Simulation summary

At the r2SCAN+rVV10 with HSE06 band edges level, the F4̄3m AlAs(100)/I4̄ ZnAl₂Se₄(100) heterojunction shows a VBO (film relative to the substrate) of 0.68 eV and a CBO (film relative to the substrate) of -0.57 eV. At the r2SCAN with HSE06 band edges level, the Ca₃W–amorphous Al₂O₃ interface (remark: a learned potential made the glass; doubtful) shows an EF − Ev at the interface of 5.106 eV. According to r2SCAN, In in place of Si at the interface of C49-TiSi2(010) on Si(001) (1.69×10¹⁴ per cm²) (remark: a nearly equal site gives another shift; the contact is strongly strained; an idealized interface; this method failed its lab check) has a total energy with the impurity replacing Si in the interior of Si minus that with it at the main interface site of 1.11 eV, an E(Si site, 6th atomic layer of Si) − E(main interface site) of 1.08 eV, an energy at the substitutional site in the third Si atomic layer relative to the main interface site of 0.68 eV, a ΔE (substituting for Si in Si atomic layer 2, relative to the main interface site) of 0.18 eV, an energy difference ΔE for Si-site substitution in the first Si atomic layer, measured from the main interface site of 0.00 eV and a relative energy of the impurity substituting for Si in the first C49-TiSi₂ atomic layer, referenced to the main interface site of 0.02 eV. According to r2SCAN, a GaN channel with an amorphous Dy₀.₈Mg₀.₂O₁.₄ dielectric (remark: a learned potential made the glass) has a density of the insulating layer of 7.581 g/cm³ and a gate dielectric optical permittivity ε_opt of 3.740.